DFT results

Sc3MgO [Pm-3m], (100) facet, top layer ScMg, then Sc2O and, on the other side, top layer Sc2O, then ScMg | r²SCAN | average surface energy: 1.26 J/m^2 | tensile surface stress averaged over both faces and all in-plane directions: 1.5 N/m
OsSbSe [P2_1/c], Cl incorporated on the Se sublattice | HSE (remark: further charges may be stable) | trap level E_t − E_v (+1/0): 0.98 eV | trap depth E_c − E_t (+1/0): 0.81 eV | trap level E_t − E_v (0/−1): 1.16 eV | trap depth E_c − E_t (0/−1): 0.63 eV
Rb4CaBr6 [R-3c], (10-11) facet, top layer Br, then 2 Rb, from the bulk band edges | HSE | ionization potential: 6.45 eV
arsenopyrite-type RhSb2, H at an interstitial site, in the growth that favours it most | r2SCAN with HSE06 band edges | energy of formation for net charge +1 with the electron chemical potential at the VBM: 1.28 eV | energy of formation for net charge 0 with the electron chemical potential at the VBM: 1.39 eV
Ti5C4N [Immm], neutral Ti vacancy, site 4i at 0 0 0.4, Ti-rich | r²SCAN | defect formation energy: 7.05 eV
chalcopyrite CdSiAs2, As antisite on the Si site | r2SCAN with HSE06 band edges | luminescence band width at room temperature for capture of a hole by the defect with charge 0: 0.21 eV
Ta2Te [P4/nmm], neutral Ta vacancy, site 2c at 0.25 0.25 0.79, Ta-rich | r2SCAN+rVV10 | formation energy before relaxation: 1.68 eV | variation of the total magnetic moment: 0.0 μ_B
wadsleyite (Mg2SiO4) [Imma], Li on Mg's site, site 4a at 0 0 0 | r2SCAN with HSE06 band edges (remark: further charges may be stable) | zero-phonon line for electron capture in charge state 0: 5.29 eV | Franck-Condon shift d_FC for capture of an electron by a center of charge 0: 1.32 eV | average vibrational quantum for electron capture by a centre of charge 0: 82 meV | lower bound on the electron–phonon coupling strength (Huang–Rhys S) for electron capture at defect charge 0: 16.2 | classical energy barrier to non-radiative electron capture by the defect in charge state 0: 2.97 eV | luminescence band maximum for radiative capture of an electron by the defect with charge 0: 3.97 eV
MgCdTe2 [R3m], Mg antisite on the Cd site, in the growth that favours it most | r2SCAN+rVV10 with HSE06 band edges | defect formation energy E^f for a mid-gap Fermi level: 0.01 eV
Co3CuN [Pm-3m], (111) facet, top layer a half layer of N, then Co3Cu | r²SCAN | tensile surface stress τ averaged over in-plane directions: 1.9 N/m
Ga4TiO8 [C2/m], N incorporated on the O sublattice, site 4i at 0.35 0 0.54 | r2SCAN with HSE06 band edges | trap level E_t − E_v (+1/0): 1.21 eV | trap depth E_c − E_t (+1/0): 3.05 eV | trap level E_t − E_v (0/−1): 1.60 eV | trap depth E_c − E_t (0/−1): 2.66 eV
CsTmZnTe3 [Cmcm], (011) facet, top layer Zn, then Te | r2SCAN+rVV10 | outward shift δz of outer Zn atoms with respect to mid-slab: -0.47 Å